formula, symmetry, case, theory, remark, birefringence Δn (ne − no)
rhombohedral SnPbHf2O6, "R3m, rhombohedral", -, PBEsol, doubtful: two programs disagree under PBEsol, -0.068
Ba4Te3O, Pm-3m, -, PBEsol, -, 0.000
Ta2SbAsO10, P-4, -, PBEsol, doubtful: two programs disagree under PBEsol, 0.063
tetragonal SrPbCl4, "P4/mmm, tetragonal", -, r²SCAN, doubtful: two programs disagree under PBEsol, -0.032
cubic ordered Ba0.25Ca0.75Se, "Pm-3m, cubic", -, PBEsol, -, 0.000
cubic Mg2SiS4, "Fd-3m, cubic", -, LDA, -, 0.000
Li2Na2SeTe, P4mm, -, PBEsol, doubtful: two programs disagree under PBEsol, -0.125
RbMgAgTe2, I-4m2, +0.5% uniaxial strain along [001], PBEsol, doubtful: two programs disagree under PBEsol, -0.131
cubic BaSrAuBi, "F-43m, cubic", -, EV93, -, 0.000
rhombohedral Mg2BeCdS4, "R3m, rhombohedral", -, PBEsol, -, -0.003
tetragonal GaAsO4, "I41/amd, tetragonal", -, PBEsol, doubtful: two programs disagree under PBEsol, 0.178
hexagonal CsLiTe, "P-6m2, hexagonal", -, PBEsol, doubtful, 0.035
rhombohedral Be4ZnSe5, "R3m, rhombohedral", -, PBEsol, -, 0.019
trigonal ScAl5N6, "P3m1, trigonal", -, PBEsol, -, 0.005
tetragonal MgGa2GeN4, "I-42m, tetragonal", -, PBEsol, doubtful: two programs disagree under PBEsol, 0.034
Sr2H3Br, P-3m1, -, BLYP, doubtful, -0.084